F-terminated α-cristobalite SiO$_2$(101) (4.9 F nm⁻²), etch step (*O)2SiF2 + HF(g) + HF(g) → (*O)SiF3 + *OH + HF(g) (HF breaking the Si-O back bond, with a second HF as the proton's relay; once the site has reacted with 1 HF), 1.63 nm² slab model / HSE06-D3(BJ)//r2SCAN+rVV10 with a CCSD(T) cluster correction (remark: r2SCAN+rVV10 missed its lab check on barriers) / activation energy from the adsorbed state: 1.12 eV / transition-state energy minus the sum of the isolated reactant energies: 0.62 eV / E(TS) − E(adsorbed products): 0.96 eV
clean Ge(001)-(2×1) surface, reaction SiH2Cl2(g) → SiHCl2* + H* (dissociative adsorption; SiHCl2 goes to the Ge atom and H to the Si atom) at the two atoms of one dimer (bare Ge and bare Si), lateral cell area of 2.56 nm² / rev-vdW-DF2//r2SCAN+rVV10 (remark: r2SCAN+rVV10 missed its lab check on barriers) / activation energy from the adsorbed state: 0.50 eV / ΔE‡ measured from the infinitely separated reactants: 0.07 eV / energy barrier of the reverse step: 1.79 eV / effective energy barrier (largest climb from any state to any later state on the path): 0.50 eV